Calculated properties

hydroxylated monoclinic HfO2(-111) slab with a terminal OH density of 2.3 nm⁻² and a bridging OH density of 2.3 nm⁻², reaction [C6H5N]H* + Ru(EtCp)2 → [C6H5N]Ru(EtCp)* + EtCpH (Ru(EtCp)2 = bis(ethylcyclopentadienyl)ruthenium) at a full inhibitor layer of aniline (bound by aniline + OH* → C6H6N* + H2O; 4.6 per nm²), supercell area 1.31 nm², p_gas = 10 Pa by transition-state theory on optB88-vdW//r2SCAN+rVV10 (remark: not checked against measurements; from a constrained structure, not a true saddle; the final products' energy is unknown; with estimated vibrations) => common logarithm of the net per-site reaction rate in s⁻¹ at 150 °C, competition from other reactions ignored -118.5, common logarithm of the net per-site reaction rate in s⁻¹ at 250 °C, competition from other reactions ignored -96.1, common logarithm of the net per-site reaction rate in s⁻¹ at 350 °C, competition from other reactions ignored -80.8
bare W(110), reaction C2H5S* → C2H4 + SH* at a full inhibitor layer of diethyl disulfide (bound by Et2S2 → 2 C2H5S*; 2.7 per nm²), 1.48 nm² cell by rev-vdW-DF2//r2SCAN+rVV10 (remark: r2SCAN+rVV10 missed its lab check on layers' densities and losses) => activation energy (E_act) 1.38 eV, maximum activation energy from any minimum along the reaction path 2.08 eV
pristine Cu(100), reaction HfCp(NMe2)3 → Hf(C5H5)(NMe2)2* + NMe2* (HfCp(NMe2)3 = (cyclopentadienyl)tris(dimethylamido)hafnium), simulation cell cross-section 1.01 nm² by rev-vdW-DF2//r2SCAN+rVV10 (remark: r2SCAN+rVV10 missed its lab check on barriers; crowded by its periodic images; the adsorbed molecule has a nearly broken bond) => surface reaction barrier starting from the adsorbed state 0.71 eV
OH-terminated amorphous SiO2 (4.1 OH nm⁻²), reaction Mo(MeCp)(CO)2(NO) → Mo(MeCp)(CO)(NO)* + CO (Mo(MeCp)(CO)2(NO) = dicarbonyl(methylcyclopentadienyl)(nitrosyl)molybdenum) at a full inhibitor layer of acetic acid (bound by AcOH + OH* → C2H3O2* + H2O; 3.4 per nm²), less one molecule per cell,, supercell area 1.45 nm², p_gas = 10 Pa by transition-state theory on HSE06-D3(BJ)//r2SCAN+rVV10 (remark: not checked against measurements; an unconfirmed saddle; one patch of a glass that a learned potential made; the slab has a lower form; with estimated vibrations) => common logarithm of the net per-site reaction rate in s⁻¹ at 150 °C, competition from other reactions ignored -15.4, common logarithm of the net per-site reaction rate in s⁻¹ at 250 °C, competition from other reactions ignored -12.9, common logarithm of the net per-site reaction rate in s⁻¹ at 350 °C, competition from other reactions ignored -11.1